According to r2SCAN on r2SCAN+rVV10 geometries, Al in place of Hf at the 180° domain wall on (010) in polar orthorhombic (Pca21) HfO2 (with the tetragonal pattern kept and the polar layers in register, at -2% biaxial strain across the polar axis, charge -1, defect at (0, 0, 0) of the non-polar parent's cell, one defect per 52 Å² of wall) (remark: not checked against measurements; uncorrected for its images' field, which can attract the wall) has a size of its energy difference between the two domains of 0.000 eV. According to r2SCAN+rVV10, (Si_Hf, V_O) defect pair at the 180° domain wall parallel to (100) in the polar orthorhombic Pca2₁ phase of HfO₂ (tetragonal pattern reversed, polar layers in register, charge 0, defect at (0, 0, 0) and (0.25, -0.25, 0.25) in the non-polar parent cell, 3-fold O site, one defect per 51 Å² of wall) (remark: not checked against measurements; the defect partly reverses its neighbours) has a size of its energy difference between the two domains of 0.024 eV.